Computed values

The (110) face of MgHfN2 in No. 122 (thickness t = 8.6 Å) was studied in DFT (PBE), where its electron affinity equals 2.7 eV.
Within r2SCAN meta-GGA, a N substitutional on C in VNbC2 in No. 187 (on 1 of 18 sublattice sites) (remark: doubtful: it includes the strain energy of another functional's geometry) is found to have a substitution energy of -2.2 eV.
The (110) surface of Ti2RuAl in P4/mmm (8.8 Å film) was studied in DFT (PBEsol), where its surface energy equals 2.0 J/m2.
The (010) face of TiSi in No. 65 (thickness t = 4.1 Å) was studied in DFT (PBE), where its density of states within about 0.2 eV of the Fermi level equals 0.508 states/eV per atom.
Co5AgPd in No. 11 was studied in DFT (PBE), where its net moment equals 1.3 μB/atom.
The (010) face of double perovskite MgLa2TiO6 (thickness t = 11.1 Å) was studied in DFT (PBE), where its ionization energy equals 5.8 eV.
Within PBEsol+U, FeNbO4 in No. 65 is found to have a largest spin moment on one atom of 4.279 μB.
A neutral As vacancy (site 3 of 4) in In5PAs4 in Cm (30-atom cell, from the pure elements) was studied in DFT (PBEsol) (remark: doubtful), where its defect formation energy equals 2.2 eV.
Within DFT (PBE), a neutral O interstitial defect in GeSb2Te4 in No. 160 (supercell size: 28 atoms, reference: pure elements) (remark: doubtful: it includes the strain energy of another functional's geometry) is found to have a defect formation energy of -0.6 eV.
The (11-20) face of wurtzite AlAs in No. 186 (thickness t = 8.1 Å) was studied in DFT (PBE), where its surface energy equals 0.6 J/m2.
Within WC, a thin film exposing the (10-10) face of Pd (~9 Å thick, outermost Pd replaced by Ni) is found to have a density of states within about 0.2 eV of the Fermi level of 1.770 states/eV per atom, a spin polarisation near the Fermi level of -64.27 % and a largest spin moment on one atom of 0.848 μB.
Within DFT-LDA, a neutral Ag vacancy in chalcopyrite AgGaS2 in I-42d (32-atom cell, from the pure elements) (remark: doubtful: it includes the strain energy of another functional's geometry) is found to have a defect formation energy of 1.3 eV.
Within SCAN, K3B2Ta2NbO12 in Amm2 is found to have a theoretical widest gap near the Fermi level of 2.864 eV and a theoretical gap between filled and empty levels of 2.864 eV.
A neutral Ge vacancy defect (site 1 of 2) in ordered Ge2.5Si0.5N4 in No. 82 (periodic cell with 28 atoms) was studied in TPSS, where its net spin moment of the cell equals 4 μB and its largest spin moment on one atom equals 0.515 μB.
Within rSCAN, SnSi6Ge7 in No. 5 is found to have a theoretical widest gap near the Fermi level of 0.771 eV and a theoretical gap between filled and empty levels of 0.771 eV.
ordered Sc0.75Al0.125In0.125N in No. 8 was studied in DFT (PBE), where its mean electron mass equals 0.34 m_e.